Simulation summary

formula & symmetry & method & remark & ΔE$_f$ [eV/atom] \\
\hline
Cu$_4$Be$_2$SiGeSe$_8$ & Imm2 & r²SCAN & - & -0.42 \\
Ga$_6$P$_5$Sb & Cm & PBEsol & - & -0.21 \\
CaLa2Ag6 & P6/mmm & PBEsol & - & -0.25 \\
V$_2$Ta$_2$C$_3$ & C2/m & r²SCAN+SOC & doubtful: it includes the strain energy of another functional's geometry & -0.73 \\